Computed values

InCu6Y6Ge2 [C2/m, monoclinic] / DFT-PBEsol / volume: 19.5 Å³ per atom
mercuric bromide [Cmc21, orthorhombic] / r²SCAN+D3(BJ) (remark: without LO-TO splitting) / highest zone-center phonon: 235 cm⁻¹
GeCO4 [I-4, tetragonal] / MACE-MPA-0 (machine-learned potential) / formation energy: -1.39 eV per atom
Y2S2Se [Imm2, orthorhombic] / MACE-MPA-0+D3(BJ) (machine-learned potential) / volume: 26.1 Å³ per atom